Computed values

* FeICl5 in C2/c: r2SCAN+U+rVV10 shortest Fe–Cl bond length 2.16 Å, shortest I–Cl bond length 2.57 Å
* LaMgPtAl in C2/m: r2SCAN shortest Pt–Al bond length 2.55 Å, shortest Mg–Pt bond length 2.82 Å, shortest La–Pt bond length 2.97 Å
* ZrTi4Ga2 in Cmmm: r2SCAN shortest Ga–Ga distance 2.38 Å, shortest Ti–Ga bond length 2.68 Å, shortest Zr–Ga bond length 2.97 Å
* Er5Ni2Te2 in Cmcm: r2SCAN shortest Ni–Ni distance 2.47 Å, shortest Er–Ni bond length 2.77 Å, shortest Er–Te bond length 3.10 Å
* V4AgGaC2 in P-6m2: r2SCAN shortest V–C bond length 1.99 Å, shortest V–Ga bond length 2.69 Å, shortest V–Ag bond length 2.87 Å
* Cs3Na2PuCl9 in P-3m1: r2SCAN+U shortest Pu–Cl bond length 2.60 Å, shortest Na–Cl bond length 2.63 Å, shortest Cs–Cl bond length 3.46 Å
* Ra2CdOsO6 in Fm-3m: r2SCAN shortest Os–O bond length 1.93 Å, shortest Cd–O bond length 2.28 Å, shortest Ra–O bond length 2.98 Å
* Y3RuRh2 in P4/mmm: r2SCAN shortest Y–Ru bond length 2.93 Å, shortest Y–Rh bond length 2.94 Å
* RaGdCl5 in C2/c: r2SCAN+rVV10 shortest Gd–Cl bond length 2.72 Å, shortest Ra–Cl bond length 3.24 Å
* KSb(SO4)2 in P21/c: r2SCAN shortest S–O bond length 1.44 Å, shortest Sb–O bond length 2.03 Å, shortest K–O bond length 2.75 Å
* HfGaAl in Imma: r2SCAN shortest Ga–Al bond length 2.61 Å, shortest Ga–Ga distance 2.61 Å, shortest Hf–Al bond length 3.03 Å
* TlAgInCl6 in C2: r2SCAN+rVV10 shortest In–Cl bond length 2.46 Å, shortest Ag–Cl bond length 2.47 Å, shortest Tl–Cl bond length 3.08 Å